First-principles data

| formula | space group | method | r2SCAN gap with the coupling [eV] |
|---|---|---|---|
| BaSrYNbO$_6$ | F-43m | r²SCAN + SOC | 3.51 |
| Sr$_3$VN$_3$ | Cmcm | r²SCAN + SOC | 1.06 |